HSE06 predicts that Ga3AlN3P [Imm2] (Cm order with 42% unlike pairs) has a calculated VBM–CBM gap of 0.30 eV. r2SCAN gives ordered Ga0.75Al0.25As0.75Sb0.25 [R3m] (+1.2% biaxial strain in the (0001) plane) a strain energy of 3.169 meV atom⁻¹ and a direction-averaged in-plane stress σ_ip (positive for tension) of 1.779 GPa.